Computed values

cubic WO₃ (tungsten oxide) (space group Pm3̄m, No. 221), (001) plane strained biaxially by +1% by PBE => density 6.705 g/cm³, mean distance to the nearest neighbour 1.925 Å, shortest distance from W to its first shell of neighbours 1.914 Å, longest distance from W to its first shell of neighbours 1.936 Å, strain normal to the (001) plane -0.143 % [measured: unstrained WO3 (α): density = 7.29 g/cm³ (theoretical (fully dense) density)]
trigonal LaYSc₂O₆ (lanthanum yttrium scandium oxide) (space group P3̄m1, No. 164), +5.4% [112̄0]/[0001] shear strain by PBEsol (remark: doubtful) => hole mass (harmonic mean over directions) 1.663 m_e
tetragonal LaFeSi (lanthanum iron silicide) (space group P4/nmm, No. 129), [110] axis strained uniaxially by -1% by PBE => calculated band gap 0.00 eV
cubic Pb₂TiMnO₆ (lead titanium manganese oxide) (space group Fm3̄m, No. 225) by SevenNet-l3i5 (machine-learned potential) (remark: not the ground state) => shear modulus (Hill average) 73.58 GPa, Young's modulus (Hill average) 189.5 GPa, elastic constant C11 234.1 GPa, elastic constant C12 106.4 GPa, elastic constant C44 80.90 GPa, Poisson's ratio (Hill average) 0.288